DFT results

1. MoNi5 (F-43m), Fe at the Mo position, 1 in 4: HSE06 hybrid DFT (remark: doubtful: it includes the strain energy of another functional's geometry) substitution energy -2.04 eV
2. YbHg2 (P6/mmm), (11-20) facet, 9.7 Å film: GAM (remark: 4f levels left out) theoretical band gap 0.00 eV
3. delafossite copper aluminum oxide (R-3m), Se at the O position, 1 in 14: r2SCAN meta-GGA lattice constant a 2.904 Å, lattice constant c 17.11 Å, mean distance from the doped site to its 4 nearest neighbours 2.410 Å, change in volume per atom 5.125 %
4. Al3AsSb2 (I-4m2), (100) facet, 6.4 Å film: HSE06 hybrid DFT theoretical band gap 0.50 eV
5. Mg2RhSi (P63/mmc): DFT (PBEsol) elastic constant C33 127.4 GPa, elastic constant C44 67.91 GPa, Poisson's ratio (Hill average) 0.226, longitudinal speed of sound in a polycrystal 6.500 km/s, transverse speed of sound in a polycrystal 3.867 km/s, elastic Debye temperature 500.7 K
6. Pt5SbSi (P4/mmm): HSE06 hybrid DFT theoretical band gap 0.00 eV
7. Ti5Se4 (I4/m), (110) facet, 6.8 Å film: r2SCAN meta-GGA surface energy 0.55 J/m2
8. CrPdAs (Pnma), (010) facet, 3.8 Å film: DFT (PBEsol) surface energy 1.32 J/m2
9. Li2VF6 (P42/mnm), Zn substituting for Li, 1 in 8: r2SCAN meta-GGA substitution energy 1.62 eV
10. Zr2Sn (I4/mcm), (101) surface, 4.4 Å film: optB88-vdW (remark: doubtful: it includes the strain energy of another functional's geometry) surface energy 1.52 J/m2
11. AgBiSF2 (Cmcm), (100) facet, 7.6 Å film: SG4 (remark: doubtful: the cells may differ in a second way, such as a distortion that only some of them made, so their differences needn't come from the stated change) theoretical band gap 2.89 eV
12. YbFe4Ge2 (P42/mnm): rMS-RPBEl (remark: 4f moments left out) net magnetic moment 1.00 μB/atom
13. Cu4MnSe4 (I-42m), (001) facet, 16.7 Å film: r2SCAN meta-GGA net magnetic moment 0.34 μB/atom
14. Al4Ti3C6 (R-3m), neutral Ti monovacancy (site 1 of 2), 52-atom cell: DFT (PBEsol) density of states within about 0.4 eV of the Fermi level 0.250 states/eV per atom
15. Hf3CoGe2 (Pnma): HSE06 hybrid DFT (remark: doubtful: it includes the strain energy of another functional's geometry) formation energy -0.59 eV/atom
16. ScTl2InBr6 (R3), S at the Br position (site 2 of 2), 1 in 18: BEEF-vdW net spin moment of the cell 1 μB, largest spin moment on one atom 0.301 μB